DFT results

With MACE-MPA-0 (machine-learned potential), we obtain for a neutral P vacancy (site 4 of 6) in Al7P6As [Cm] (42-atom cell, from the pure elements) a formation energy of 3.53 eV.
With DFT-r2SCAN, we obtain for a B-for-C substitution (site 2 of 7) in C₇Si₆Sn [R3m, no. 160] (4.76% B-doped) a lattice constant a of 3.144 Å, a lattice constant c of 54.72 Å, a mean distance from the doped site to its 4 nearest neighbours of 2.043 Å and a change in volume per atom of 0.530 %.
With DFT (LDA), we obtain for NiS(0 0 1) [Fm3̄m, no. 225] (d_slab = 14.0 Å) a density of states within about 0.2 eV of the Fermi level of 0.785 states/eV per atom.
With DFT-PBE, we obtain for a neutral P vacancy (site 1 of 3) in AsGa₂P [C2, no. 5] (calculated in a cell of 36 atoms) a mean outward shift of the defect site's first shell of neighbours of -0.178 Å and a largest shift of a host atom of 0.320 Å.
Calculations on Cu₃InO₂(0001) [R3̄m, no. 166] (d_slab = 9.8 Å) with DFT-PBE yield an ionization energy of 4.48 eV.
With DFT-r2SCAN, we obtain for Cu2Ag3Al [P2/m] (remark: doubtful: it includes the strain energy of another functional's geometry) a formation energy of 0.05 eV per atom.
Calculations on N₂NbTi(112̄0) [P6̄m2, no. 187] (d_slab = 8.8 Å) with DFT-PBEsol (remark: doubtful) yield a work function of 3.59 eV.
Calculations on FeNiTe₂ [P3̄m1, no. 164] with MACE-MPA-0 (machine-learned potential) yield a formation energy of -0.06 eV per atom.
Calculations on AuCsLi₂S₂ [C2/m, no. 12] with DFT (LDA) yield a computed band gap of 2.44 eV.
Calculations on BNa₂O₃Rb [Pmmn, no. 59] with HSE06+D3(BJ) yield a computed widest gap near the Fermi level of 4.902 eV and a computed gap between filled and empty levels of 4.902 eV.
With HSE06@PBE, we obtain for the (11-20) surface of Al3Sb2As [P3m1] (8.6 Å film) a computed band gap of 1.44 eV.
Calculations on Si₆Ti₂W(0 0 1) [C222, no. 21] (d_slab = 6.5 Å) with DFT-r2SCAN yield a density of states within about 0.2 eV of the Fermi level of 0.803 states/eV per atom.